Q: What does time-dependent r2SCAN give for LiAlSe2 (I-42d)?
A: The energy of the dominant peak in the electron energy-loss spectrum from time-dependent DFT is 16.4 eV.

Q: What does r2SCAN+D4 give for HfAs2Se2 (No. 166)?
A: The formation energy is -0.92 eV/atom.

Task: estimate the r2SCAN result for lithium palladium copper hydride (LiPd2CuH) (No. 123).
Answer: electrical resistivity due to phonon scattering at 300 K in the direction of highest conductivity, calculated with r²SCAN 7.66 μΩ cm, resistivity anisotropy ρ_max/ρ_min (r2SCAN) 2.2, r2SCAN electron-phonon resistivity at 77 K in the Ziman approximation 0.86 μΩ cm, temperature coefficient of the phonon-limited resistivity at 300 K 0.46 % per K, r2SCAN Drude scattering time τ at 300 K 13.1 fs and r2SCAN plasma frequency 5.56 eV

Task: estimate the linear response in PBEsol result for ThSc3PbBi3 intermetallic (No. 160).
Answer: λ 0.15

Task: estimate the r2SCAN result for Ba2AgCuO4 (I4/mmm).
Answer: theoretical density 6.63 g cm⁻³, crystal binding energy relative to isolated atoms 4.51 eV/atom and total DOS at the Fermi energy 0.172 per eV per atom

Q: What does r2SCAN give for CBBF (CsBe2(BO3)F2) (No. 155)?
A: The ε_inf is 2.26.

Q: What does r2SCAN give for CsAg intermetallic (No. 225)?
A: The magnetic moment per atom is 0.00 μB/atom.

Task: estimate the r2SCAN result for MgGa3 (Pm-3m).
Answer: formation energy -0.04 eV/atom